Simulation summary

| Formula | Space group | Theory | Result |
|---|---|---|---|
| tetragonal copper zinc aluminum sulfide CuZn2AlS4 | I-42m | r2SCAN meta-GGA | mean Bader atomic volume of copper 14.1 Å3; mean Bader atomic volume of zinc 12.9 Å3; mean Bader atomic volume of aluminum 5.3 Å3; mean Bader atomic volume of sulfur 26.6 Å3 |
| orthorhombic PuI2Br | Immm | r2SCAN+rVV10 | Pu local moment 4.83 μ_B; I local moment -0.05 μ_B; Br local moment -0.03 μ_B |